{"formula": "BaCaGeO4", "sg": "Pnma", "xc": "DFT-HSE06", "theoretical bandgap energy [eV]": 5.54}
{"formula": "Ac2GaAlO6", "sg": "P21/m", "xc": "DFT-r2SCAN", "formation energy from the elements [eV per atom]": -3.13}
{"formula": "WMoO6", "sg": "P3m1", "case": "(10-10) surface", "xc": "DFT-r2SCAN", "surface formation energy [J m⁻²]": 0.55}
{"formula": "zinc tin phosphide", "sg": "P-4m2", "xc": "a learned potential, on slabs that it relaxed and DFT didn't", "mean surface energy γ of the equilibrium morphology (slabs relaxed by ML force field, not by DFT) [J m⁻²]": 0.99, "area fraction of the dominant facet family in the Wulff shape (MLIP-relaxed slabs, no DFT relaxation) [%]": 32, "flatness of the Wulff construction from slabs optimized with a machine-learned interatomic potential and not with DFT": 1.15, "elongation of the Wulff polyhedron based on surface slabs relaxed by a machine-learned force field instead of DFT": 1, "sphericity Ψ of the Wulff construction from slabs optimized with a machine-learned interatomic potential and not with DFT": 0.96}
{"formula": "SrCuGe", "sg": "P63/mmc", "xc": "DFT-r2SCAN", "crystal density [g/cc]": 5.30, "energy above the lowest-energy combination of other phases [meV per atom]": 18, "cohesive energy [eV per atom]": 3.65, "electronic density of states at the Fermi level N(EF) [per eV per atom]": 0.74}
{"formula": "La6O8(O2)", "sg": "C2/m", "case": "(20-1) facet", "xc": "DFT-r2SCAN", "surface formation energy [J m⁻²]": 0.78}
{"formula": "Zr2CO (100) surface", "sg": "Fd-3m", "xc": "DFT-r2SCAN", "r²SCAN adsorption energy E_ads of molecularly adsorbed NH3 [eV]": -1.01}
{"formula": "Y2HfSnW2O12", "sg": "Pc", "xc": "DFT-r2SCAN", "crystal density [g/cc]": 7.77, "cohesive energy [eV per atom]": 6.67}
{"formula": "MgZnAs4", "sg": "F222", "xc": "DFT-r2SCAN", "crystal density [g/cc]": 4.74, "energy above the lowest-energy combination of other phases [meV per atom]": 56, "cohesive energy [eV per atom]": 2.73}
{"formula": "ZrPtAu2 intermetallic", "sg": "Pmmn", "xc": "DFT-r2SCAN", "rigidity modulus [GPa]": 47, "Young's modulus [GPa]": 131}
{"formula": "K4PtO5", "sg": "C2", "xc": "DFT-r2SCAN", "theoretical bandgap energy [eV]": 0.28}
{"formula": "La5Ni2PtGa2Si3BrF", "sg": "R3m", "xc": "r²SCAN+rVV10", "remark": "the magnetic order is undecided", "site magnetic moment (max.) [μB]": 0.14, "absolute spin polarisation at the Fermi level [%]": 24, "ferromagnetic stabilization energy relative to the lowest competing magnetic order [meV per magnetic atom]": 0.0}
{"formula": "iron cobalt silicide FeCoSi2", "sg": "P2_1", "case": "(102) facet", "xc": "DFT-r2SCAN", "WF [eV]": 4.74}
{"formula": "Ta35WN18", "sg": "Cm", "xc": "DFT-PBEsol", "formation energy from the elements [eV per atom]": -1.03}
{"formula": "Sc7PbB12Bi", "sg": "P3m1", "xc": "r²SCAN+rVV10", "formation energy from the elements [eV per atom]": -0.81}
{"formula": "BaZrSeS2", "sg": "P4/mbm", "xc": "r²SCAN+rVV10", "magnetic moment [μB per atom]": 0.00}
{"formula": "RbNaCaLu4O8", "sg": "Cmc21", "xc": "DFT-r2SCAN", "cell volume per atom [Å^3/atom]": 14.1}
{"formula": "Ac3AsSe3", "sg": "R3c", "xc": "DFT-r2SCAN", "cell volume per atom [Å^3/atom]": 30.0}
{"formula": "lanthanum scandium gallium oxide La2ScGaO6", "sg": "P2_1/c", "xc": "DFT-r2SCAN", "cell volume per atom [Å^3/atom]": 12.6}
{"formula": "KAlSi2P4", "sg": "I-4m2", "xc": "DFT-r2SCAN", "formation energy from the elements [eV per atom]": -0.38}
{"formula": "nickel dioxide", "sg": "Fd-3m", "xc": "r²SCAN+U", "cell volume per atom [Å^3/atom]": 10.0}
{"formula": "Ni9Be2Ge2As2", "sg": "Fmm2", "xc": "DFT-r2SCAN", "cell volume per atom [Å^3/atom]": 11.2}
{"formula": "ilmenite-type zinc metagermanate", "xc": "HSE06 with spin-orbit coupling where it matters, at 300 K", "density of states effective mass for electrons mde with the HSE06 hybrid functional [m0]": 0.27}
{"formula": "thallium niobate", "sg": "R3m", "xc": "DFT-HSE06", "theoretical bandgap energy [eV]": 2.34}